First-principles data

OFR2 run on Zn2InSb2 [P-3m1] finished: density of states within about 0.2 eV of the Fermi energy = 0.318 states/eV per atom
LDA+SOC run on MnPbAl2 [I4/mmm] finished: density of states within about 0.2 eV of the Fermi energy = 0.491 states/eV per atom, maximum local spin moment = 3.185 μ_B, max. abs. orbital moment on a single atom = 0.096 μ_B
GFN1-xTB (tight binding) run on GeSi6C [R3m], at 15 GPa finished: density of states within about 0.2 eV of the Fermi energy = 0.081 states/eV per atom
r2SCAN+SOC run on La3Bi2Te [Immm] finished: density of states within about 0.2 eV of the Fermi energy = 0.380 states/eV per atom
HSEsol run on NiAu [P4/nmm], at 8 GPa (remark: doubtful: the cells may be in different spin or electronic states, so their differences needn't come from the stated change) finished: density of states within about 0.2 eV of the Fermi energy = 0.200 states/eV per atom, spin polarization P close to the Fermi level = -6.81 %, maximum local spin moment = 0.835 μ_B
r2SCAN+SOC run on Hf2NbN [Cmmm] finished: density of states within about 0.2 eV of the Fermi energy = 0.462 states/eV per atom, average Fermi velocity = 3.869 10⁵ m/s
WC run on PdCu4As [F-43m] finished: density of states within about 0.2 eV of the Fermi energy = 0.426 states/eV per atom
HSE run on D019 Ni3Sn, +2.4% uniaxial strain along [1-100], other dimensions held finished: density of states within about 0.2 eV of the Fermi energy = 0.334 states/eV per atom, E_strained − E_unstrained = 6.307 meV/atom, uniaxial stress (+ tensile, − compressive) = 6.503 GPa
r2SCAN+SOC run on Ba2SnGe [Amm2], +2.25% biaxial strain in the (001) plane finished: density of states within about 0.2 eV of the Fermi energy = 0.266 states/eV per atom, average Fermi velocity = 3.328 10⁵ m/s
r²SCAN run on Ta3Zn [Pm-3n] finished: density of states within about 0.2 eV of the Fermi energy = 1.186 states/eV per atom
r²SCAN run on Y2ScAg3 [P4/mmm] finished: density of states within about 0.2 eV of the Fermi energy = 0.621 states/eV per atom, direction-averaged ω_p = 4.846 eV, Drude plasma frequency for light polarized in the basal plane = 5.002 eV, bare c-axis plasma frequency ω_p,c = 4.517 eV, ρ_0λ averaged over transport directions = 12.36 10⁻¹⁶ Ω m², resistivity–mean free path product in the basal plane = 11.65 10⁻¹⁶ Ω m²
vdW-DF2 run on Co2AlGe2 [P-3m1], -2% biaxial strain in the (0001) plane finished: density of states within about 0.2 eV of the Fermi energy = 0.382 states/eV per atom, E_strained − E_unstrained = 5.582 meV/atom, half-trace of the in-plane stress tensor (compression negative) = -3.107 GPa
SOGGA run on TaNb2C2 [Immm] finished: density of states within about 0.2 eV of the Fermi energy = 0.353 states/eV per atom
r2SCAN+SOC run on LaPdAgGa2 [I-4m2] finished: density of states within about 0.2 eV of the Fermi energy = 0.755 states/eV per atom
optB88-vdW run on TiSn2Se6 [C2/m], -1% biaxial strain in the (001) plane finished: density of states within about 0.2 eV of the Fermi energy = 0.350 states/eV per atom, E_strained − E_unstrained = 1.279 meV/atom, half-trace of the in-plane stress tensor (compression negative) = -0.737 GPa
revTPSS run on blue gold (AuIn2), -0.75% uniaxial strain along [110] finished: density of states within about 0.2 eV of the Fermi energy = 0.338 states/eV per atom, average Fermi velocity = 11.90 10⁵ m/s, E_strained − E_unstrained = 0.170 meV/atom, uniaxial stress (+ tensile, − compressive) = -0.293 GPa
WC run on LaZn3Al [I4mm] finished: density of states within about 0.2 eV of the Fermi energy = 0.443 states/eV per atom
GGA-PBEsol run on TaW2MoAs4 [Pmm2], on the lattice of TaW2MoP4 finished: density of states within about 0.2 eV of the Fermi energy = 0.445 states/eV per atom
DFT-LDA run on Mo3Pd [Pm-3n] finished: density of states within about 0.2 eV of the Fermi energy = 0.996 states/eV per atom
HSE run on Ti3Mo3PdAl [R3] finished: density of states within about 0.2 eV of the Fermi energy = 0.660 states/eV per atom
GGA-PBEsol run on Ta3Ru [P4/mmm] finished: density of states within about 0.2 eV of the Fermi energy = 0.440 states/eV per atom, average Fermi velocity = 5.533 10⁵ m/s
BEEF-vdW run on Hf4Zr [I4/m] finished: density of states within about 0.2 eV of the Fermi energy = 1.481 states/eV per atom
GGA-PBEsol run on SrAg5 [P6/mmm], +3% biaxial strain in the (11-20) plane finished: density of states within about 0.2 eV of the Fermi energy = 0.390 states/eV per atom, half-trace of the in-plane stress tensor (compression negative) = 3.397 GPa
HSE run on WPd2 [Immm], +2% biaxial strain in the (001) plane finished: density of states within about 0.2 eV of the Fermi energy = 0.426 states/eV per atom, average Fermi velocity = 6.662 10⁵ m/s, E_strained − E_unstrained = 18.54 meV/atom, half-trace of the in-plane stress tensor (compression negative) = 9.725 GPa